Calculated properties

[binary-encounter-Bethe (BEB) theory on G0W0 levels//ωB97X-D3(BJ)] gaseous TeHI, name: hydridoiodotellurium (remark: not checked against measurements): total electron impact ionisation cross-section at 70 eV = 11.4 Å², total electron impact ionisation cross-section at 100 eV = 10.3 Å², total electron impact ionisation cross-section at 200 eV = 7.30 Å², total electron impact ionisation cross-section at 500 eV = 3.93 Å², total electron impact ionisation cross-section at 1000 eV = 2.30 Å²
[binary-encounter-Bethe (BEB) theory on G0W0 levels//ωB97X-D3(BJ)] gaseous Pt(OAc), name: (acetato)platinum (remark: not checked against measurements): total electron impact ionisation cross-section at 70 eV = 16.1 Å², total electron impact ionisation cross-section at 100 eV = 15.9 Å², total electron impact ionisation cross-section at 200 eV = 13.0 Å², total electron impact ionisation cross-section at 500 eV = 7.87 Å², total electron impact ionisation cross-section at 1000 eV = 4.83 Å²
[binary-encounter-Bethe (BEB) theory on G0W0 levels//ωB97X-D3(BJ)] gaseous Ga(OMe)2, name: dimethoxogallium (remark: not checked against measurements): total electron impact ionisation cross-section at 70 eV = 12.9 Å², total electron impact ionisation cross-section at 100 eV = 12.8 Å², total electron impact ionisation cross-section at 200 eV = 10.7 Å², total electron impact ionisation cross-section at 500 eV = 6.69 Å², total electron impact ionisation cross-section at 1000 eV = 4.20 Å²
[binary-encounter-Bethe (BEB) theory on G0W0 levels//ωB97X-D3(BJ)] gaseous BI2, name: boron diiodide (remark: not checked against measurements): total electron impact ionisation cross-section at 70 eV = 12.7 Å², total electron impact ionisation cross-section at 100 eV = 11.6 Å², total electron impact ionisation cross-section at 200 eV = 8.36 Å², total electron impact ionisation cross-section at 500 eV = 4.56 Å², total electron impact ionisation cross-section at 1000 eV = 2.68 Å²
[binary-encounter-Bethe (BEB) theory on G0W0 levels//ωB97X-D3(BJ)] gaseous InEt2(hmds), name: (bis(trimethylsilyl)amido)diethylindium (INCA-1) (remark: not checked against measurements): total electron impact ionisation cross-section at 70 eV = 46.0 Å², total electron impact ionisation cross-section at 100 eV = 44.2 Å², total electron impact ionisation cross-section at 200 eV = 34.6 Å², total electron impact ionisation cross-section at 500 eV = 20.1 Å², total electron impact ionisation cross-section at 1000 eV = 12.2 Å²
[binary-encounter-Bethe (BEB) theory on G0W0 levels//ωB97X-D3(BJ)] gaseous PdI, name: palladium monoiodide (remark: not checked against measurements): total electron impact ionisation cross-section at 70 eV = 12.4 Å², total electron impact ionisation cross-section at 100 eV = 11.8 Å², total electron impact ionisation cross-section at 200 eV = 9.15 Å², total electron impact ionisation cross-section at 500 eV = 5.35 Å², total electron impact ionisation cross-section at 1000 eV = 3.24 Å²
[binary-encounter-Bethe (BEB) theory on G0W0 levels//ωB97X-D3(BJ)] gaseous Pt(OAc)2, name: bis(acetato)platinum (remark: not checked against measurements): total electron impact ionisation cross-section at 70 eV = 22.5 Å², total electron impact ionisation cross-section at 100 eV = 22.5 Å², total electron impact ionisation cross-section at 200 eV = 18.7 Å², total electron impact ionisation cross-section at 500 eV = 11.5 Å², total electron impact ionisation cross-section at 1000 eV = 7.06 Å²
[binary-encounter-Bethe (BEB) theory on G0W0 levels//ωB97X-D3(BJ)] gaseous MgCp(NCO), name: (cyclopentadienyl)(isocyanato)magnesium (remark: not checked against measurements): total electron impact ionisation cross-section at 70 eV = 18.5 Å², total electron impact ionisation cross-section at 100 eV = 18.1 Å², total electron impact ionisation cross-section at 200 eV = 14.5 Å², total electron impact ionisation cross-section at 500 eV = 8.54 Å², total electron impact ionisation cross-section at 1000 eV = 5.19 Å²
[binary-encounter-Bethe (BEB) theory on G0W0 levels//ωB97X-D3(BJ)] gaseous WO(NH2), name: amidooxotungsten (remark: not checked against measurements): total electron impact ionisation cross-section at 70 eV = 10.2 Å², total electron impact ionisation cross-section at 100 eV = 9.97 Å², total electron impact ionisation cross-section at 200 eV = 8.04 Å², total electron impact ionisation cross-section at 500 eV = 4.81 Å², total electron impact ionisation cross-section at 1000 eV = 2.94 Å²
[binary-encounter-Bethe (BEB) theory on G0W0 levels//ωB97X-D3(BJ)] gaseous Ta(NtBu)F2, name: (tert-butylimido)difluorotantalum (remark: not checked against measurements): total electron impact ionisation cross-section at 70 eV = 20.6 Å², total electron impact ionisation cross-section at 100 eV = 20.4 Å², total electron impact ionisation cross-section at 200 eV = 16.6 Å², total electron impact ionisation cross-section at 500 eV = 10.0 Å², total electron impact ionisation cross-section at 1000 eV = 6.15 Å²
[binary-encounter-Bethe (BEB) theory on G0W0 levels//ωB97X-D3(BJ)] gaseous P(iPr)3, name: triisopropylphosphine (remark: not checked against measurements): total electron impact ionisation cross-section at 70 eV = 31.4 Å², total electron impact ionisation cross-section at 100 eV = 30.1 Å², total electron impact ionisation cross-section at 200 eV = 23.3 Å², total electron impact ionisation cross-section at 500 eV = 13.4 Å², total electron impact ionisation cross-section at 1000 eV = 8.06 Å²
[binary-encounter-Bethe (BEB) theory on G0W0 levels//ωB97X-D3(BJ)] gaseous V(O)Me, name: methyloxovanadium (remark: not checked against measurements): total electron impact ionisation cross-section at 70 eV = 9.48 Å², total electron impact ionisation cross-section at 100 eV = 9.38 Å², total electron impact ionisation cross-section at 200 eV = 7.74 Å², total electron impact ionisation cross-section at 500 eV = 4.72 Å², total electron impact ionisation cross-section at 1000 eV = 2.91 Å²
[binary-encounter-Bethe (BEB) theory on G0W0 levels//ωB97X-D3(BJ)] gaseous SnMe3Et, name: ethyltrimethyltin (remark: not checked against measurements): total electron impact ionisation cross-section at 70 eV = 20.5 Å², total electron impact ionisation cross-section at 100 eV = 19.5 Å², total electron impact ionisation cross-section at 200 eV = 14.9 Å², total electron impact ionisation cross-section at 500 eV = 8.52 Å², total electron impact ionisation cross-section at 1000 eV = 5.10 Å²